Calculated properties

## wurtzite-structure Al0.75Sc0.25N with 6.25% anion-site occupancy by oxygen and 2.08% charge-compensating metal-site vacancies, stress-free, single Al35Sc12N45O3 special quasirandom structure, collective polarization reversal through the hexagonal-BN-like intermediate
r²SCAN+rVV10 results
spontaneous polarization (half the charge switched along c): 112.6 μC/cm²
mean travel of the anions relative to the cations: 1.078 Å
effective charge of an anion over its travel: -2.93 e

## wz-ZnO with a cation-site Mg concentration of 33.3%, uniform switching path through layered-hexagonal, (0001) film, ε_biax = -2%, one quasirandom Zn32Mg16O48 cell
r²SCAN+rVV10 results
spontaneous polarization (half the charge switched along c): 91.5 μC/cm²
mean travel of the anions relative to the cations: 1.341 Å
effective charge of an anion over its travel: -1.96 e

## wurtzite Al0.67Sc0.33N doped with Zn on 18.8% of cation sites and charge-compensated by vacancies on 6.25% of the N sites, stress-free, single Al23Sc16Zn9N45 special quasirandom structure, collective polarization reversal through the hexagonal-BN-like intermediate
DFT (LDA) results
spontaneous polarization (half the charge switched along c): 77.8 μC/cm²

## wurtzite AlN, (0001) film at -2% biaxial strain, uniform polarization reversal through the layered hexagonal structure
DFT-PBEsol results
spontaneous polarization (half the charge switched along c): 143.8 μC/cm²

## wz-GaN with a cation-site Gd concentration of 8.33%, uniform switching path through layered-hexagonal, (0001) film, ε_biax = -2%, one quasirandom Ga44Gd4N48 cell
DFT-r2SCAN results
spontaneous polarization (half the charge switched along c): 135.2 μC/cm²

## wurtzite Al0.67Sc0.33N with Ga on 8.33% of the cation sites, (0001) film at -1% biaxial strain, one quasi-random Al28Sc16Ga4N48 cell, uniform polarization reversal through the layered hexagonal structure
DFT-r2SCAN results
spontaneous polarization (half the charge switched along c): 118.3 μC/cm²

## wurtzite Al0.67Sc0.33N with B on 16.7% of the cation sites, (0001) film at 0% biaxial strain, one quasi-random Al24Sc16B8N48 cell, uniform polarization reversal through the layered hexagonal structure
DFT-PBEsol results
spontaneous polarization (half the charge switched along c): 99.0 μC/cm²

## wz-Al0.75Sc0.25N with a cation-site Ga concentration of 25%, stress-free, single Al24Sc12Ga12N48 special quasirandom structure, collective polarization reversal through the hexagonal-BN-like intermediate
DFT-PBEsol results
spontaneous polarization (half the charge switched along c): 119.3 μC/cm²

## wz-ZnO with a cation-site Mg concentration of 66.7%, uniform switching path through layered-hexagonal, (0001) film, ε_biax = +2%, one quasirandom Mg32Zn16O48 cell
DFT-r2SCAN results
spontaneous polarization (half the charge switched along c): 67.6 μC/cm²

## wz-GaN with a cation-site Y concentration of 8.33%, uniform switching path through layered-hexagonal, (0001) film, ε_biax = +2%, one quasirandom Ga44Y4N48 cell
DFT-r2SCAN results
spontaneous polarization (half the charge switched along c): 118.7 μC/cm²

## wurtzite AlN with Sc on 25% of the cation sites, (0001) film at -2% biaxial strain, one quasi-random Al36Sc12N48 cell, uniform polarization reversal through the layered hexagonal structure
DFT-PBEsol results
spontaneous polarization (half the charge switched along c): 127.9 μC/cm²

## wz-GaN with a cation-site Sc concentration of 25%, uniform switching path through layered-hexagonal, (0001) film, ε_biax = 0%, one quasirandom Ga36Sc12N48 cell
r²SCAN+rVV10 results
spontaneous polarization (half the charge switched along c): 121.3 μC/cm²
mean travel of the anions relative to the cations: 1.211 Å
effective charge of an anion over its travel: -3.00 e

## wz-GaN with a cation-site Sc concentration of 50%, uniform switching path through layered-hexagonal, (0001) film, ε_biax = -3%, one quasirandom Ga24Sc24N48 cell
DFT-PBEsol results
spontaneous polarization (half the charge switched along c): 120.7 μC/cm²

## wz-Al0.75Sc0.25N with a cation-site Ga concentration of 33.3%, stress-free, single Al20Ga16Sc12N48 special quasirandom structure, collective polarization reversal through the hexagonal-BN-like intermediate
DFT-r2SCAN results
spontaneous polarization (half the charge switched along c): 120.3 μC/cm²

## wurtzite Al0.75Sc0.25N with Gd on 12.5% of the cation sites, stress-free, one quasi-random Al30Sc12Gd6N48 cell, uniform polarization reversal through the layered hexagonal structure
DFT-PBEsol results
spontaneous polarization (half the charge switched along c): 103.1 μC/cm²

## ZrO2:Y (Pca2₁, Y on 12.5% of cation sites, 3.12% of O sites vacant for charge balance), dopants filling adjacent (010) cation planes in turn, σ = 0, Zr28Y4O62 cell, uniform +P → tetragonal → −P switching
DFT-PBEsol results
remark: the polar phase is strongly distorted; includes an atom's hop to another site
spontaneous polarization (half the charge switched along c): 32.9 μC/cm²

## wurtzite GaN with Zn on 2.08% of the cation sites and O on 2.08% of the anion sites, stress-free, one quasi-random Ga47ZnN47O cell, uniform polarization reversal through the layered hexagonal structure
r²SCAN+rVV10 results
spontaneous polarization (half the charge switched along c): 133.1 μC/cm²
mean travel of the anions relative to the cations: 1.277 Å
effective charge of an anion over its travel: -2.95 e

## wurtzite GaN with Sc on 45.8% of the cation sites, stress-free, one quasi-random Ga26Sc22N48 cell, uniform polarization reversal through the layered hexagonal structure
DFT-r2SCAN results
spontaneous polarization (half the charge switched along c): 108.4 μC/cm²

## wurtzite-structure Al0.67Sc0.33N with 12.5% anion-site occupancy by oxygen and 4.17% charge-compensating metal-site vacancies, stress-free, single Al30Sc16N42O6 special quasirandom structure, collective polarization reversal through the hexagonal-BN-like intermediate
DFT-r2SCAN results
spontaneous polarization (half the charge switched along c): 101.6 μC/cm²

## polar orthorhombic (Pca21) ZrO2, +2% biaxially strained (111) film, homogeneous polarization reversal by polar/spacer layer interchange
DFT-r2SCAN results
remark: not checked against measurements
spontaneous polarization (half the charge switched along c): 45.0 μC/cm²

## wurtzite AlN with Sc on 41.7% of the cation sites, with the dopants filling adjacent basal planes in turn, stress-free, Al28Sc20N48 cell, uniform polarization reversal through the layered hexagonal structure
r²SCAN+rVV10 results
spontaneous polarization (half the charge switched along c): 115.1 μC/cm²
mean travel of the anions relative to the cations: 1.173 Å
effective charge of an anion over its travel: -2.92 e

## wz-AlN with a cation-site Gd concentration of 16.7%, uniform switching path through layered-hexagonal, (0001) film, ε_biax = -1%, one quasirandom Al40Gd8N48 cell
DFT-PBEsol results
spontaneous polarization (half the charge switched along c): 125.4 μC/cm²

## wz-AlN with a cation-site B concentration of 16.7%, uniform switching path through layered-hexagonal, (0001) film, ε_biax = +1%, one quasirandom Al40B8N48 cell
r²SCAN+rVV10 results
spontaneous polarization (half the charge switched along c): 138.8 μC/cm²
mean travel of the anions relative to the cations: 1.121 Å
effective charge of an anion over its travel: -2.99 e

## wz-GaN with a cation-site Sc concentration of 41.7%, uniform switching path through layered-hexagonal, (0001) film, ε_biax = +3%, one quasirandom Ga28Sc20N48 cell
DFT-PBEsol results
spontaneous polarization (half the charge switched along c): 90.0 μC/cm²

## wurtzite AlN with Y on 16.7% of the cation sites, (0001) film at +1% biaxial strain, one quasi-random Al40Y8N48 cell, uniform polarization reversal through the layered hexagonal structure
DFT-r2SCAN results
spontaneous polarization (half the charge switched along c): 114.9 μC/cm²

## wurtzite ZnO with Mg on 50% of the cation sites, with the dopants confined to every second basal plane, stress-free, Zn24Mg24O48 cell, uniform polarization reversal through the layered hexagonal structure
DFT-r2SCAN results
spontaneous polarization (half the charge switched along c): 79.8 μC/cm²

## layer-ordered wurtzite ZnO with Mg on 25% of cation sites, all in every second (0001) cation layer, σ = 0, Zn36Mg12O48 cell, uniform +P → layered hexagonal → −P switching
r²SCAN+rVV10 results
spontaneous polarization (half the charge switched along c): 83.1 μC/cm²
mean travel of the anions relative to the cations: 1.213 Å
effective charge of an anion over its travel: -2.00 e

## wz-AlN with a cation-site Ga concentration of 50%, stress-free, single Al24Ga24N48 special quasirandom structure, collective polarization reversal through the hexagonal-BN-like intermediate
DFT (LDA) results
spontaneous polarization (half the charge switched along c): 137.4 μC/cm²

## polar orthorhombic (Pca21) HfO2, stress-free, uniform polarization reversal through the tetragonal structure
r²SCAN+rVV10 results
spontaneous polarization (half the charge switched along c): 53.9 μC/cm²
mean travel of the anions relative to the cations: 0.572 Å
effective charge of an anion over its travel: -1.95 e

## wurtzite GaN with Sc on 8.33% of the cation sites, (0001) film at -1% biaxial strain, one quasi-random Ga44Sc4N48 cell, uniform polarization reversal through the layered hexagonal structure
DFT-r2SCAN results
spontaneous polarization (half the charge switched along c): 133.9 μC/cm²

## wz-AlN with a cation-site Sc concentration of 29.2%, stress-free, single Al34Sc14N48 special quasirandom structure, collective polarization reversal through the hexagonal-BN-like intermediate
r²SCAN+rVV10 results
spontaneous polarization (half the charge switched along c): 114.4 μC/cm²
mean travel of the anions relative to the cations: 1.079 Å
effective charge of an anion over its travel: -3.01 e

## wz-GaN with a cation-site Y concentration of 8.33%, stress-free, single Ga44Y4N48 special quasirandom structure, collective polarization reversal through the hexagonal-BN-like intermediate
DFT (LDA) results
spontaneous polarization (half the charge switched along c): 129.5 μC/cm²